* model of the native oxide film on cobalt, wurtzite CoO(0001) with bridging OH at a surface density of 5.7 nm⁻², reaction Ru(PhEt)(Et-chd) → C16H21Ru* + H* (by C-H scission, and then H2O leaves to the gas, taking the surface's OH with it; Ru(PhEt)(Et-chd) = (1-ethyl-1,4-cyclohexadiene)(ethylbenzene)ruthenium), 1.40 nm² surface unit cell: r2SCAN+rVV10 (remark: this method missed its lab check on barriers; a lower path may exist; crowded by its periodic images) activation barrier (from the adsorbed state) 1.29 eV
* methylated amorphous SiO$_{2}$ with 2.8 × 10¹⁴ Si-CH$_{3}$/cm² and 1.4 × 10¹⁴ OH/cm² (SiOCH model), bis(1-dimethylamino-2-propoxo)nickel adsorbed, 1.45 nm² surface unit cell: transition-state theory on optB88-vdW//r2SCAN+rVV10 (remark: not checked against measurements; one patch of a glass that a learned potential made; the slab may have a lower form) Arrhenius activation energy of molecular desorption (250 °C) 1.48 eV, log10 of the rate constant of molecular desorption in s⁻¹ (150 °C) 1.2, log10 of the rate constant of molecular desorption in s⁻¹ (250 °C) 4.6, log10 of the rate constant of molecular desorption in s⁻¹ (350 °C) 6.8, log10 of the rate constant of molecular desorption in s⁻¹ (450 °C) 8.5
* clean (0001) facet of Ru, reaction Ru(EtCp)(dmpd) → C14H19Ru* + H* (by C-H scission; Ru(EtCp)(dmpd) = (2,4-dimethylpentadienyl)(ethylcyclopentadienyl)ruthenium) at a full inhibitor layer of ethanol (bound by EtOH → C2H5O* + ½ H2; 5.7 per nm²), supercell area 1.57 nm², p$_{gas}$ = 10 Pa: transition-state theory on r2SCAN+rVV10 (remark: not checked against measurements; an unconfirmed saddle; assumes that the H is carried off; the inhibitors move aside, over an unknown barrier; with estimated vibrations) log10 of the net rate per site in s⁻¹, ignoring competing reactions (150 °C) -12.2, log10 of the net rate per site in s⁻¹, ignoring competing reactions (250 °C) -10.1, log10 of the net rate per site in s⁻¹, ignoring competing reactions (350 °C) -8.6
* clean (111) facet of Cu, reaction [C6H13S]* + Ru(tmm)(CO)3 → [C6H13S]Ru(tmm)(CO)2* + CO (Ru(tmm)(CO)3 = tricarbonyl(trimethylenemethane)ruthenium) at a full inhibitor layer of hexanethiol (bound by HexSH → C6H13S* + ½ H2; 6.1 per nm²), less one molecule per cell,, supercell area 1.48 nm², p$_{gas}$ = 10 Pa: transition-state theory on optB88-vdW//r2SCAN+rVV10 (remark: not checked against measurements; a structure isn't fully relaxed; from a constrained structure, not a true saddle; with estimated vibrations) log10 of the rate constant of the reaction from the adsorbed state in s⁻¹ (250 °C) -21.0, log10 of the reaction probability per collision (250 °C) -32.4
* clean (110) facet of W, reaction [C6H6N]* + HfCp2Me2 → Me* + [C6H6N]Hf(C5H5)2Me* (HfCp2Me2 = bis(cyclopentadienyl)dimethylhafnium) at a full inhibitor layer of aniline (bound by aniline → C6H6N* + ½ H2; 2.7 per nm²), supercell area 1.48 nm², p$_{gas}$ = 10 Pa: transition-state theory on r2SCAN+rVV10 (remark: not checked against measurements; from a constrained structure, not a true saddle; with estimated vibrations) log10 of the reverse rate constant in s⁻¹ (250 °C) 9.8
* model native oxide of W (amorphous WO$_{3}$, 4.1 OH per nm²) bearing O-MoO$_{2}$Br* from O-H* + MoO$_{2}$Br$_{2}$ → O-MoO$_{2}$Br* + HBr, reaction MoO2Br* + H2 → (MoO2Br·H2)* (with its H-H bond parted), supercell area 1.46 nm², p$_{gas}$ = 10 Pa: transition-state theory on HSE06-D3(BJ)//r2SCAN+rVV10 (remark: not checked against measurements; a spin crossing wasn't calculated; one patch of a glass that a learned potential made; the path was followed in a higher electronic state; with estimated vibrations) log10 of the rate constant of the reaction from the adsorbed state in s⁻¹ (250 °C) -7.0
* amorphous Al$_{2}$O$_{3}$ surface bearing 7.2 OH groups per nm², reaction [C6H5O3P]H* + MoCl5 → [C6H5O3P]MoCl4* + HCl at a full inhibitor layer of phenylphosphonic acid (bound by PhPO3H2 + OH* → PC6H6O3* + H2O; 3.6 per nm²), 1.11 nm² surface unit cell: optB88-vdW//r2SCAN+rVV10 (remark: not checked against measurements; one patch of a glass that a learned potential made; the slab has a lower form) transition-state energy (relative to the separated reactants) 1.05 eV, activation barrier (from the adsorbed state) 2.08 eV
* Si$_{0.5}$Ge$_{0.5}$(100) whose mixed Si-Ge dimers bear OH on Si and H on Ge, on alternating sides of the row, reaction Ge-H* + MoOCl4 → Ge-Cl* + MoHOCl3, supercell area 1.22 nm², p$_{gas}$ = 10 Pa: transition-state theory on rev-vdW-DF2//r2SCAN+rVV10 (remark: this method missed its lab check on sticking probabilities; an electron probably moves on adsorption; one random arrangement of the alloy; with estimated vibrations) log10 of the rate constant of the reaction from the adsorbed state in s⁻¹ (250 °C) 2.8
* bare TiN(100), reaction Ru(tmm)(CO)3 → Ru(tmm)(CO)2* + CO* (Ru(tmm)(CO)3 = tricarbonyl(trimethylenemethane)ruthenium) at a full inhibitor layer of 1,3-diisopropylimidazol-2-ylidene (bound by IiPr → C9H15N2* + ½ H2; 1.7 per nm²), 1.78 nm² cell: rev-vdW-DF2//r2SCAN+rVV10 (remark: not checked against measurements; its electronic state is in doubt) reaction energy (from the separated reactants to the adsorbed products) 0.16 eV
* hydroxylated monoclinic ZrO2(-111), with 4.5 bridging OH per nm², carrying the product of Ru(dmbd)(CO)3 → Ru(dmbd)(CO)2* + CO, H2 adsorbed, 1.33 nm² cell, gas at 10 Pa: transition-state theory on r2SCAN+rVV10 (remark: not checked against measurements) log10 of the equilibrium fractional coverage by the intact molecule, ignoring reactions (250 °C) -7.8
* hydroxylated hexagonal La2O3(0001), with 10.0 OH per nm², reaction MoO2Cl2 → MoO2Cl* + Cl* at a full inhibitor layer of butanethiol (bound by BuSH + OH* → C4H9S* + H2O; 5.8 per nm²), less one molecule per cell,, 1.20 nm² cell: HSE06-D3(BJ)//r2SCAN+rVV10 (remark: not checked against measurements; the slab has a lower form; the surface has many forms, and lower ones may exist; the top may be a constrained point on the way into the layer; the top of the way in, as none of the reaction's own was located) transition-state energy (relative to the separated reactants) -0.52 eV, shift of the transition-state energy by the inhibitor (inhibited less uninhibited surface, each at its best site) 2.71 eV
* a-Ta$_{2}$O$_{5}$ (4.7 OH/nm²) bearing O-MoOCl$_{3}$* from O-H* + MoOCl$_{4}$ → O-MoOCl$_{3}$* + HCl, reaction MoOCl3* + H2 → MoHCl3(OH)*, supercell area 1.27 nm², p$_{gas}$ = 10 Pa: transition-state theory on optB88-vdW//r2SCAN+rVV10 (remark: not checked against measurements; one patch of a glass that a learned potential made; the precursor's own reaction is doubtful; the product can fall back, so it assumes a further step that takes 1 s; the slab has a lower form; with estimated vibrations) log10 of the net rate per site in s⁻¹, ignoring competing reactions (150 °C) -21.1, log10 of the net rate per site in s⁻¹, ignoring competing reactions (250 °C) -19.2, log10 of the net rate per site in s⁻¹, ignoring competing reactions (350 °C) -18.0, log10 of the net rate per site in s⁻¹, ignoring competing reactions (450 °C) -17.1